Simulation summary

Formula	Space group	Case	Method	Remark	Result
ZrTaC2	P4/mmm	-1.6% biaxial strain in the (001) plane	PBEsol	-	volume 11.4 Å³/atom
tetragonal YTiAl2O6	I-42m, tetragonal	lattice fixed to that of YLuAl2O6	PBEsol0	-	calculated band gap 3.22 eV
tetragonal Mo2Al2Cu	I4mm, tetragonal	-	SevenNet-0 (machine-learned potential)	doubtful: it relaxed to a cell whose proportions differ from the given one's by over 8%; without LO-TO splitting	highest zone-center phonon frequency 294 cm-1
orthorhombic ordered W0.25Mo0.75S2	Imm2, orthorhombic	under biaxial strain of +3% in the (010) plane, other dimensions fixed	PET-OMat-S+D3(BJ) (machine-learned potential)	-	energy relative to the unstrained cell 25.94 meV/atom; mean in-plane stress, positive in tension 7.482 GPa
chalcopyrite CuGaTe2	I-42d	+0.8% biaxial strain in the (001) plane	PET-OMAD-S (machine-learned potential)	-	volume 27.1 Å³/atom
Cd4Se3Te	P3m1	-	LDA	-	volume 29.0 Å³/atom
orthorhombic Zr3Sn3N8	Imm2, orthorhombic	-	HSE03	-	calculated band gap 1.77 eV
YGe2TaO6	P4/mmm	at 12 GPa	PBE	-	lattice constant a 4.056 Å; lattice constant c 8.125 Å; density 6.350 g/cm³; mean distance to the nearest neighbour 2.121 Å; mean distance from the Ge site to its 12 nearest neighbours 2.887 Å